At the r2SCAN level, InAs3O6 [P21] shows a G of 11 GPa and a tensile modulus of 27 GPa.

According to r2SCAN+U, a (1 1 0) slab of cubic Cu3 Nb2 O12 Ti2 [Pn3̄] (remark: may be polar) has a surface energy γ of 1.3 J/m^2.

At the HSE06 level, KGd3S4F2 [P-3m1] shows a calculated bandgap energy of 3.0 eV.

At the r2SCAN level, orthorhombic Ag2 S2 Se1 Si1 [Cmc2₁] shows a ΔHf of -0.4 eV per atom.

According to r2SCAN, monoclinic B37 N35 [Cm] has a ΔHf of -1.3 eV per atom.

At the r2SCAN+rVV10 level, CsRh4Pd6Zn4As4 [P4/mmm] shows an E_surf for the lowest-energy termination of the most easily formed face of 0.49 J/m^2 and a work function of the most stable termination of the lowest-energy surface of 1.02 eV.

According to r2SCAN, a (3 1 1̄) slab of monoclinic ordered In₀.₅Al₀.₅F₂ [Cc] has a surface energy γ of 0.4 J/m^2.

At the r2SCAN level, the (11-20) surface of ZrO2 [R-3] shows a surface energy γ of 0.9 J/m^2. Experiment gives ZrO2 (monoclinic, P21/c) a mean surface energy of 2.9 J/m² (surface enthalpy, hydrated surface, averaged over facets, calorimetry on nanoparticles).

According to HSE06, monoclinic Ga1 O4 Sc1 Zn1 [P2/m] has a HSE06 minimum same-k energy spacing from the lowest conduction band to the next near the conduction band minimum (up to 5 eV) of 1.62 eV.

At the r2SCAN level, InTi4N5 [P-31m] shows a ΔHf of -1.6 eV per atom.

At the r2SCAN level, tetragonal Cu1 In1 Mg2 S4 [I4̄2m] shows a G of 23 GPa and a tensile modulus of 62 GPa.

At the HSE06 level, AgBi2CuCl8 [P2/c] shows a calculated bandgap energy of 2.6 eV.

According to r2SCAN, the (201) surface of NaRh2Au2In7 [Cmm2] (remark: on the In side of (201), C next to Rh, O to In, Na and Rh) has a r2SCAN CO₂(g) dissociative chemisorption barrier of 1.05 eV, a r²SCAN barrier height ΔE‡ for dissociating adsorbed CO₂ of 1.63 eV, a DFT-r2SCAN transition-state energy for bond cleavage in CO₂ of 1.05 eV and an adsorption energy ΔE_ads of CO₂ dissociated into neighboring fragments, calculated with r2SCAN of 0.65 eV.

According to the study of adsorption in HSE06 (starting from r2SCAN's structures), a (1 1 0) slab of orthorhombic In2 N4 Si1 Zn1 [Pmn2₁] has a hybrid-DFT (HSE06) adsorption energy for *O of 2.13 eV, a hybrid-DFT (HSE06) adsorption energy for *S of -0.73 eV and a HSE06 adsorption energy difference ΔE_O* − ΔE_S* of 2.86 eV.

According to r2SCAN+rVV10, monoclinic Ba4 Be3 N2 O6 Si1 [C2/m] has a bulk modulus B of 105 GPa.

At the r2SCAN level, tetragonal Ca2 O2 Zr1 [P4/nmm] shows a volume of 16 Å^3/atom.